Crystal; Symmetry; Case; Method; Calculated energy band gap [eV]
Ga2TiO5; Cmcm, orthorhombic; -; HSE06; 4.6
Ni4Au2Si7 (001) surface; C2/m, monoclinic; t_film = 22.4 Å; HSE06; 0.0